Relaxed structures from a DFT study of interstitial Co at the perfect screw dislocation in Si (Fd-3m)

They can include metastable forms and reference structures, such as a clean host or a free molecule. Learned potentials proposed many of the starting structures, and made any amorphous part.

The defect in the dipole's cell (CoSi576, charge +3, net moment 0.1 μB), relaxed in r2SCAN:
577
Lattice="20.3435 -18.8596 1.9249 19.8426 18.8596 -1.9245 0 0 15.3992" pbc="T T T"
Si 28.891 9.814 -0.962
Si 13.286 8.961 -0.691
Si 26.657 9.071 -0.742
Si 13.277 6.605 -0.626
Si 15.504 9.768 -0.554
Si 24.412 13.014 -0.582
Si 17.762 5.877 -0.467
Si 24.441 5.922 -0.544
Si 19.98 6.684 -0.457
Si 19.974 9.042 -0.5
Si 22.195 9.847 -0.543
Si 15.507 12.126 -0.519
Si 22.19 12.208 -0.489
Si 17.723 12.933 -0.447
Si 17.787 3.522 -0.325
Si 17.708 15.289 -0.307
Si 19.914 16.107 -0.292
Si 15.73 0.364 -0.032
Si 39.059 0.388 0.005
Si 19.849 18.46 -0.044
Si 5.592 0.443 0.078
Si 28.779 0.538 0.328
Si 24.649 -3.504 0.393
Si 13.499 -2.811 0.358
Si 5.482 2.788 0.36
Si 34.525 3.472 0.39
Si 32.309 2.65 0.518
Si 11.314 -3.7 0.642
Si 26.872 -2.711 0.564
Si 7.713 3.51 0.61
Si 11.305 -6.02 0.715
Si 7.707 5.884 0.706
Si 30.015 6.669 0.841
Si 29.148 -9.054 0.932
Si 29.16 -6.696 0.862
Si 30.022 9.029 0.918
Si 9.054 -6.686 1.04
Si 9.929 9.003 0.978
Si 9.924 6.642 1.056
Si 31.371 -5.918 1.191
Si 27.751 3.686 1.233
Si 27.763 6.005 1.163
Si 12.163 9.75 1.195
Si 25.546 9.853 1.227
Si 31.369 -3.545 1.29
Si 12.2 2.677 1.347
Si 14.409 5.84 1.34
Si 25.545 12.218 1.294
Si 6.761 -2.66 1.375
Si 16.63 6.642 1.435
Si 23.325 6.706 1.391
Si 16.627 9 1.385
Si 23.32 9.066 1.363
Si 18.846 9.806 1.426
Si 14.384 12.906 1.396
Si 4.544 -3.482 1.498
Si 33.594 -2.807 1.541
Si 25.568 2.79 1.516
Si 14.42 3.482 1.49
Si 21.104 5.907 1.472
Si 18.84 12.163 1.472
Si 21.056 12.971 1.458
Si 10.28 -0.548 1.602
Si 18.912 2.738 1.63
Si 21.123 3.549 1.607
Si 21.029 15.326 1.606
Si 33.503 -0.461 1.831
Si 25.501 0.429 1.836
Si 23.335 -0.38 1.913
Si 2.194 0.42 1.904
Si 12.4 0.353 1.881
Si 18.98 0.386 1.901
Si 35.716 0.359 1.917
Si 16.775 -0.429 1.95
Si 6.672 -0.336 2.027
Si 19.155 -16.119 2.182
Si 21.365 -15.303 2.202
Si 21.277 -3.537 2.204
Si 16.827 -2.783 2.182
Si 21.346 -12.947 2.336
Si 19.088 -6.697 2.338
Si 14.616 -3.587 2.287
Si 23.487 -2.723 2.252
Si 35.659 2.704 2.267
Si 4.357 3.576 2.286
Si 16.88 -12.218 2.374
Si 23.564 -12.146 2.411
Si 16.875 -9.858 2.426
Si 23.565 -9.787 2.442
Si 19.096 -9.055 2.384
Si 14.63 -5.943 2.419
Si 21.306 -5.892 2.35
Si 14.659 -13.024 2.466
Si 25.793 -6.628 2.515
Si 10.152 -2.771 2.51
Si 12.414 -9.091 2.62
Si 25.785 -8.983 2.582
Si 12.415 -6.741 2.629
Si 28.046 -3.501 2.597
Si 31.155 3.485 2.554
Si 28.03 -5.869 2.714
Si 8.809 2.869 2.656
Si 31.153 5.85 2.695
Si 28.796 0.568 2.828
Si 8.706 0.563 2.931
Si 28.894 9.833 2.894
Si 7.935 -5.864 3.029
Si 11.059 5.842 3.043
Si 32.516 -6.759 3.112
Si 28.906 2.876 3.077
Si 26.659 6.729 3.14
Si 26.662 9.083 3.134
Si 7.945 -3.495 3.153
Si 30.256 -2.783 3.225
Si 11.057 3.477 3.185
Si 13.283 6.624 3.229
Si 13.282 8.985 3.162
Si 24.439 5.937 3.315
Si 19.971 9.036 3.347
Si 15.505 9.774 3.297
Si 22.192 9.841 3.301
Si 15.502 12.132 3.33
Si 24.409 13.002 3.256
Si 24.453 3.58 3.437
Si 17.756 5.869 3.38
Si 19.975 6.678 3.388
Si 22.188 12.2 3.356
Si 17.718 12.939 3.405
Si 34.715 -3.597 3.459
Si 3.394 -2.714 3.479
Si 15.56 2.698 3.469
Si 17.776 3.511 3.52
Si 17.691 15.297 3.546
Si 36.925 -2.787 3.555
Si 22.242 2.773 3.55
Si 19.901 16.109 3.563
Si 26.764 -0.338 3.716
Si 3.237 -0.374 3.823
Si 36.884 -0.432 3.793
Si 15.601 0.356 3.829
Si 22.284 0.422 3.823
Si 39.085 0.386 3.837
Si 19.828 18.46 3.837
Si 13.376 -0.457 3.928
Si 20.096 -0.399 3.851
Si 5.402 0.439 3.898
Si 32.51 0.356 3.858
Si 22.491 -16.09 4.103
Si 18.031 -15.343 4.139
Si 17.945 -3.566 4.121
Si 20.153 -2.751 4.097
Si 30.394 -0.558 4.114
Si 24.636 -3.485 4.235
Si 13.488 -2.802 4.207
Si 5.468 2.798 4.212
Si 34.521 3.488 4.249
Si 18.007 -12.985 4.28
Si 24.685 -12.929 4.338
Si 20.226 -12.177 4.27
Si 20.221 -9.818 4.31
Si 15.754 -6.723 4.333
Si 22.439 -6.654 4.298
Si 17.972 -5.922 4.258
Si 13.54 -12.24 4.434
Si 15.757 -9.082 4.366
Si 22.443 -9.014 4.354
Si 24.661 -5.848 4.396
Si 26.853 -2.663 4.366
Si 32.303 2.681 4.387
Si 26.907 -12.149 4.51
Si 13.539 -9.887 4.502
Si 26.91 -9.794 4.522
Si 11.256 -3.525 4.457
Si 7.654 3.685 4.497
Si 11.267 -5.899 4.552
Si 7.667 6.004 4.571
Si 29.15 -6.691 4.699
Si 30.021 6.659 4.682
Si 29.139 -9.049 4.772
Si 9.931 9.018 4.822
Si 30.021 9.021 4.762
Si 9.051 -6.664 4.899
Si 9.92 6.661 4.898
Si 31.401 -6.03 5.02
Si 27.799 5.908 5.02
Si 31.408 -3.71 5.099
Si 27.801 3.543 5.098
Si 12.162 9.76 5.065
Si 25.532 9.878 5.079
Si 25.532 12.232 5.149
Si 6.773 -2.693 5.195
Si 12.21 2.646 5.225
Si 14.409 5.829 5.19
Si 23.312 6.72 5.24
Si 16.628 8.997 5.233
Si 23.312 9.076 5.213
Si 4.552 -3.499 5.336
Si 14.429 3.466 5.346
Si 21.096 5.912 5.321
Si 16.63 6.637 5.286
Si 18.849 9.804 5.274
Si 18.845 12.163 5.318
Si 14.384 12.906 5.252
Si 21.064 12.972 5.306
Si 33.593 -2.817 5.385
Si 25.577 2.799 5.363
Si 21.04 15.331 5.449
Si 8.686 0.534 5.452
Si 18.904 2.74 5.476
Si 21.113 3.556 5.452
Si 33.665 -0.456 5.697
Si 6.568 -0.369 5.732
Si 23.453 -0.364 5.749
Si 18.966 0.388 5.727
Si 25.675 0.454 5.651
Si 16.777 -0.432 5.754
Si 2.191 0.417 5.807
Si 35.828 0.359 5.77
Si 12.295 0.323 5.876
Si 19.164 -16.122 6.029
Si 21.374 -15.312 6.049
Si 16.824 -2.782 6.026
Si 14.613 -3.59 6.134
Si 21.275 -3.526 6.052
Si 23.482 -2.708 6.093
Si 35.673 2.701 6.109
Si 4.353 3.576 6.143
Si 21.352 -12.954 6.184
Si 16.883 -12.21 6.227
Si 19.099 -9.048 6.236
Si 19.093 -6.69 6.192
Si 21.312 -5.883 6.201
Si 14.663 -13.013 6.325
Si 23.57 -12.153 6.261
Si 16.878 -9.851 6.278
Si 23.565 -9.795 6.291
Si 14.632 -5.946 6.261
Si 12.409 -9.086 6.443
Si 25.79 -9.014 6.425
Si 12.408 -6.729 6.432
Si 25.786 -6.652 6.357
Si 27.998 -3.502 6.405
Si 8.817 2.756 6.364
Si 31.132 3.491 6.421
Si 10.162 -2.88 6.502
Si 28.008 -5.87 6.551
Si 30.373 -0.589 6.612
Si 31.141 5.857 6.55
Si 28.892 9.819 6.739
Si 10.261 -0.575 6.781
Si 7.918 -5.858 6.889
Si 30.242 -2.889 6.934
Si 11.041 5.842 6.884
Si 26.653 6.736 6.949
Si 32.513 -6.749 6.994
Si 7.916 -3.493 7.033
Si 28.914 2.792 7.026
Si 11.026 3.475 7.006
Si 13.286 8.961 7.009
Si 26.656 9.083 6.961
Si 13.277 6.606 7.074
Si 15.505 9.768 7.145
Si 24.413 13.013 7.119
Si 17.763 5.878 7.233
Si 24.434 5.948 7.152
Si 19.98 6.684 7.242
Si 19.974 9.042 7.2
Si 22.195 9.847 7.157
Si 15.507 12.126 7.178
Si 22.191 12.207 7.211
Si 34.701 -3.599 7.311
Si 3.413 -2.717 7.32
Si 15.579 2.706 7.328
Si 24.439 3.598 7.27
Si 17.723 12.932 7.251
Si 36.911 -2.785 7.416
Si 22.234 2.777 7.39
Si 17.788 3.522 7.376
Si 17.701 15.289 7.387
Si 19.91 16.106 7.405
Si 32.388 0.315 7.561
Si 22.286 0.424 7.629
Si 13.566 -0.45 7.745
Si 3.37 -0.373 7.681
Si 20.081 -0.396 7.68
Si 26.665 -0.35 7.689
Si 36.86 -0.435 7.693
Si 15.731 0.364 7.67
Si 39.05 0.386 7.713
Si 19.847 18.459 7.658
Si 5.593 0.443 7.779
Si 20.158 -2.747 7.95
Si 28.795 0.568 7.864
Si 22.485 -16.088 7.966
Si 18.038 -15.338 7.985
Si 17.945 -3.558 7.972
Si 18.013 -12.982 8.127
Si 20.23 -12.176 8.116
Si 22.439 -6.658 8.148
Si 17.969 -5.916 8.108
Si 24.607 -3.498 8.066
Si 13.502 -2.809 8.059
Si 5.483 2.789 8.06
Si 34.517 3.467 8.086
Si 24.687 -12.927 8.198
Si 20.223 -9.819 8.159
Si 15.754 -9.077 8.217
Si 22.444 -9.016 8.202
Si 15.748 -6.719 8.185
Si 24.661 -5.855 8.241
Si 26.808 -2.683 8.207
Si 32.298 2.642 8.206
Si 13.529 -12.225 8.285
Si 13.527 -9.862 8.35
Si 11.316 -3.699 8.344
Si 7.713 3.512 8.31
Si 26.902 -12.129 8.408
Si 26.907 -9.779 8.397
Si 11.307 -6.018 8.416
Si 7.708 5.887 8.405
Si 29.153 -6.684 8.53
Si 30.02 6.672 8.54
Si 29.144 -9.046 8.621
Si 30.024 9.032 8.619
Si 9.055 -6.682 8.742
Si 9.929 9.011 8.671
Si 9.924 6.648 8.752
Si 31.372 -5.938 8.874
Si 27.757 3.692 8.916
Si 27.768 6.011 8.86
Si 12.163 9.755 8.894
Si 25.546 9.854 8.933
Si 31.338 -3.576 8.96
Si 12.2 2.678 9.047
Si 14.409 5.842 9.042
Si 25.545 12.219 8.997
Si 6.763 -2.66 9.074
Si 16.63 6.643 9.135
Si 23.323 6.712 9.096
Si 16.627 9.001 9.085
Si 23.319 9.07 9.066
Si 18.847 9.805 9.126
Si 14.385 12.907 9.094
Si 4.545 -3.482 9.198
Si 33.568 -2.819 9.239
Si 25.556 2.844 9.195
Si 14.421 3.484 9.19
Si 21.104 5.909 9.173
Si 18.84 12.163 9.171
Si 21.056 12.969 9.158
Si 10.281 -0.547 9.302
Si 18.914 2.74 9.331
Si 21.125 3.552 9.307
Si 21.029 15.325 9.303
Si 33.443 -0.475 9.519
Si 25.503 0.503 9.506
Si 23.347 -0.359 9.608
Si 2.193 0.419 9.605
Si 12.4 0.354 9.582
Si 18.985 0.388 9.601
Si 35.674 0.351 9.618
Si 16.779 -0.427 9.651
Si 6.674 -0.335 9.727
Si 19.153 -16.12 9.884
Si 21.364 -15.303 9.903
Si 21.289 -3.525 9.908
Si 16.831 -2.781 9.886
Si 23.503 -2.701 9.95
Si 21.347 -12.945 10.036
Si 19.094 -6.692 10.039
Si 14.618 -3.585 9.989
Si 35.644 2.698 9.966
Si 4.358 3.578 9.986
Si 16.879 -12.219 10.074
Si 23.566 -12.143 10.112
Si 16.876 -9.857 10.126
Si 23.568 -9.781 10.142
Si 19.099 -9.051 10.084
Si 14.632 -5.941 10.12
Si 21.315 -5.883 10.052
Si 14.656 -13.027 10.164
Si 25.799 -6.615 10.211
Si 27.941 -3.535 10.214
Si 10.152 -2.771 10.21
Si 31.149 3.47 10.249
Si 12.416 -9.088 10.32
Si 25.789 -8.976 10.282
Si 12.417 -6.74 10.33
Si 28.894 0.576 10.334
Si 28.054 -5.878 10.409
Si 8.81 2.87 10.355
Si 31.149 5.839 10.395
Si 8.707 0.565 10.631
Si 28.894 9.83 10.596
Si 7.935 -5.863 10.731
Si 11.058 5.847 10.742
Si 32.515 -6.753 10.811
Si 28.89 2.851 10.766
Si 26.665 6.715 10.847
Si 26.664 9.074 10.837
Si 7.945 -3.494 10.854
Si 30.33 -2.819 10.939
Si 11.057 3.481 10.883
Si 13.282 6.629 10.929
Si 13.281 8.991 10.864
Co 28.528 -1.506 11.024
Si 24.44 5.939 11.02
Si 19.971 9.036 11.048
Si 15.505 9.777 10.996
Si 22.192 9.84 11.005
Si 15.502 12.134 11.03
Si 24.408 13.003 10.958
Si 24.456 3.582 11.143
Si 17.756 5.87 11.081
Si 19.975 6.678 11.09
Si 22.188 12.199 11.058
Si 17.719 12.939 11.103
Si 34.711 -3.597 11.154
Si 36.922 -2.787 11.25
Si 3.393 -2.715 11.177
Si 15.562 2.699 11.169
Si 17.777 3.513 11.221
Si 17.694 15.297 11.24
Si 22.244 2.776 11.252
Si 19.903 16.109 11.259
Si 26.709 -0.283 11.386
Si 3.239 -0.374 11.521
Si 36.867 -0.432 11.487
Si 15.601 0.356 11.528
Si 22.293 0.425 11.524
Si 39.074 0.385 11.534
Si 19.829 18.461 11.529
Si 13.376 -0.456 11.627
Si 20.103 -0.397 11.551
Si 32.442 0.319 11.565
Si 5.403 0.44 11.596
Si 22.492 -16.089 11.804
Si 18.021 -15.347 11.839
Si 17.953 -3.564 11.823
Si 20.165 -2.749 11.804
Si 24.676 -3.454 11.928
Si 13.487 -2.801 11.907
Si 5.47 2.799 11.912
Si 34.504 3.476 11.947
Si 18.004 -12.987 11.979
Si 24.687 -12.926 12.038
Si 20.225 -12.176 11.969
Si 20.224 -9.815 12.01
Si 15.755 -6.724 12.033
Si 22.453 -6.643 11.998
Si 17.974 -5.921 11.958
Si 30.318 -0.526 11.985
Si 13.537 -12.247 12.133
Si 15.756 -9.083 12.065
Si 22.449 -9.007 12.054
Si 24.682 -5.829 12.098
Si 32.28 2.659 12.092
Si 26.91 -12.144 12.209
Si 13.537 -9.891 12.201
Si 26.914 -9.787 12.222
Si 11.255 -3.525 12.158
Si 26.922 -2.72 12.16
Si 7.655 3.687 12.195
Si 11.266 -5.9 12.253
Si 7.668 6.007 12.27
Si 29.165 -6.683 12.409
Si 30.019 6.644 12.383
Si 29.146 -9.044 12.469
Si 9.933 9.023 12.524
Si 30.018 9.01 12.461
Si 9.05 -6.666 12.6
Si 9.921 6.665 12.597
Si 31.414 -6.014 12.725
Si 27.805 5.869 12.721
Si 31.451 -3.686 12.83
Si 27.809 3.486 12.823
Si 12.162 9.77 12.768
Si 25.532 9.874 12.779
Si 25.531 12.229 12.849
Si 6.771 -2.692 12.894
Si 12.21 2.648 12.924
Si 14.408 5.83 12.889
Si 23.315 6.712 12.948
Si 16.627 8.999 12.933
Si 23.314 9.071 12.917
Si 4.551 -3.499 13.036
Si 14.428 3.467 13.044
Si 21.097 5.911 13.023
Si 16.629 6.638 12.985
Si 18.848 9.805 12.974
Si 18.844 12.164 13.018
Si 14.388 12.909 12.955
Si 21.063 12.973 13.006
Si 33.629 -2.812 13.1
Si 25.577 2.768 13.063
Si 21.039 15.332 13.148
Si 8.686 0.535 13.151
Si 18.905 2.74 13.176
Si 21.116 3.554 13.155
Si 33.65 -0.452 13.4
Si 6.569 -0.368 13.431
Si 18.967 0.387 13.426
Si 25.677 0.411 13.374
Si 16.778 -0.432 13.452
Si 23.447 -0.373 13.459
Si 2.192 0.417 13.503
Si 35.817 0.362 13.466
Si 12.294 0.324 13.575
Si 19.159 -16.123 13.727
Si 21.371 -15.312 13.748
Si 16.823 -2.783 13.725
Si 14.612 -3.592 13.832
Si 21.298 -3.526 13.755
Si 23.517 -2.714 13.808
Si 35.669 2.702 13.807
Si 4.353 3.576 13.841
Si 21.351 -12.954 13.883
Si 16.877 -12.215 13.926
Si 19.098 -9.049 13.935
Si 19.096 -6.69 13.89
Si 21.317 -5.883 13.901
Si 14.655 -13.023 14.025
Si 23.57 -12.153 13.96
Si 16.876 -9.855 13.977
Si 23.566 -9.795 13.991
Si 14.629 -5.948 13.96
Si 12.406 -9.093 14.143
Si 25.791 -9.016 14.126
Si 12.406 -6.734 14.131
Si 25.792 -6.653 14.062
Si 8.817 2.757 14.063
Si 31.121 3.471 14.133
Si 28.033 -3.562 14.164
Si 10.161 -2.88 14.201
Si 28.026 -5.911 14.282
Si 31.134 5.842 14.254
Si 10.261 -0.575 14.48
Si 30.38 -0.569 14.459
Si 7.917 -5.859 14.588
Si 11.041 5.843 14.584
Si 26.656 6.719 14.644
Si 32.512 -6.735 14.706
Si 7.914 -3.494 14.732
Si 30.267 -2.889 14.661
Si 11.025 3.475 14.705
Si 28.915 2.746 14.774
Si 34.728 -3.596 15.021
Si 3.412 -2.716 15.019
Si 15.578 2.705 15.027
Si 24.451 3.562 14.984
Si 36.93 -2.784 15.116
Si 22.236 2.769 15.093
Si 32.418 0.323 15.3
Si 22.279 0.415 15.337
Si 13.565 -0.451 15.443
Si 3.368 -0.372 15.379
Si 20.076 -0.4 15.38
Si 26.677 -0.393 15.41
Si 36.872 -0.433 15.382
Si 20.157 -2.751 15.646
Si 22.485 -16.088 15.663
Si 18.035 -15.338 15.682
Si 17.945 -3.561 15.668
Si 18.011 -12.983 15.826
Si 20.228 -12.177 15.815
Si 22.44 -6.66 15.848
Si 17.966 -5.919 15.806
Si 24.687 -12.927 15.897
Si 20.222 -9.82 15.858
Si 15.751 -9.082 15.915
Si 22.443 -9.018 15.901
Si 15.746 -6.723 15.882
Si 24.662 -5.862 15.946
Si 13.523 -12.235 15.987
Si 13.523 -9.869 16.049
Si 26.902 -12.13 16.108
Si 26.909 -9.78 16.099
